First-principles data

formula; space group; case; functional; remark; result
Ti3P; P42/n; (211) surface; DFT (r2SCAN); -; surface energy 2.2 J/m²
orthorhombic perovskite NaTaO₃; Pnma; carriers: electrons; HSE06 with spin-orbit coupling where it matters, at 300 K; -; density-of-states mass of the electrons in HSE06 0.65 mₑ
MnTeO3; Pnma; -; Boltzmann equation in r2SCAN+U; -; "share of the lattice thermal conductivity that is tunnelling between modes at 300 K by the Boltzmann equation in r2SCAN+U 19.05 %; mean width of the phonons, as a share of their frequency, at 300 K by the Boltzmann equation in r2SCAN+U 4.35 %"
Na₂Au; I4/mcm; -; DFT (r2SCAN); -; "density 5.40 g/cm³; energy above competing phases -13 meV/atom; cohesive energy 2.14 eV/atom; states at Fermi level 0.29 per eV per atom"
Nd₂ZnSi₃; Imm2; -; r2SCAN, for the best-conducting or the mean polarisation; above a zero of ε1 at 0.64 eV that is too damped to count; energy of the lowest plasmon for the best-conducting or the mean polarisation 14.78 eV
Ni₃In₇(110) slab; Im3̄m; without spin polarization; DFT (r2SCAN); -; work function 4.2 eV
Sc₆MoO₁₂; R3̄; -; DFT (r2SCAN); -; "lattice thermal conductivity along a at 300 K by the Boltzmann equation in r2SCAN 4.40 W/(m K); lattice thermal conductivity along b at 300 K by the Boltzmann equation in r2SCAN 4.40 W/(m K); lattice thermal conductivity along c at 300 K by the Boltzmann equation in r2SCAN 6.05 W/(m K); free path beyond which half of the heat is carried at 300 K by the Boltzmann equation in r2SCAN 37.1 nm; mean lattice thermal conductivity with one isotope of each element at 300 K by the Boltzmann equation in r2SCAN 4.96 W/(m K); share of the heat-carrying phonons' scattering that is by four-phonon collisions at 300 K by the Boltzmann equation in r2SCAN 11.5 %"
Nb₃Mo(211) slab; Fm3̄m; -; DFT (r2SCAN); -; surface energy 2.7 J/m²
Zn₂GaO₂N; Cmc2₁; -; r2SCANh, of the electrons alone, at long wavelengths; -; "birefringence 0.042; refractive index 2.081"
CsYHgSe3; Cmcm; -; r2SCAN+rVV10; -; magnetic moment 0.0 μB per atom
Ni6GeSi; P4/mmm; -; DFT (r2SCAN); -; "density 8.78 g/cm³; energy above competing phases 0 meV/atom; cohesive energy 4.90 eV/atom; states at Fermi level 0.52 per eV per atom"
Ba2RhZn; P63/mmc; -; DFT (r2SCAN); -; "resistivity at 300 K of a square wire 8 nm wide in r2SCAN, with any correction for spin-orbit coupling 63.0 μΩ cm; Drude lifetime of the electrons at 300 K in r2SCAN, with any correction for spin-orbit coupling 9.2 fs; phonon-limited resistivity at 77 K by Ziman's formula in r2SCAN, with any correction for spin-orbit coupling 11.98 μΩ cm; plasma energy in r2SCAN 3.13 eV; rise of the phonon-limited resistivity with temperature at 300 K in r2SCAN, with any correction for spin-orbit coupling 0.341 % per K; ratio of the highest to the lowest resistivity by direction in r2SCAN, with any correction for spin-orbit coupling 1.07"
Y₅Sb₃; P6₃/mcm; -; DFT (r2SCAN); -; "shear modulus 41 GPa; Young's modulus 104 GPa"
SrGe2O5; Pbam; -; hybrid DFT (HSE06); -; volume 12 Å³ per atom
Sc₄HfN₅; Immm; -; DFT (r2SCAN); -; magnetic moment 0.0 μB per atom
Ba₄PdO₆; R3̄c; -; Boltzmann equation in r2SCAN; -; "share of the lattice thermal conductivity that is tunnelling between modes at 300 K by the Boltzmann equation in r2SCAN 10.81 %; ratio of the lattice thermal conductivity in r2SCAN at 300 K in the best direction to that in the worst 1.22; lattice thermal conductivity in r2SCAN at 300 K in the worst direction 2.65 W/(m K); mean width of the phonons, as a share of their frequency, in r2SCAN at 300 K 2.3 %; mean lattice thermal conductivity at 300 K by the Boltzmann equation in r2SCAN 2.85 W/(m K)"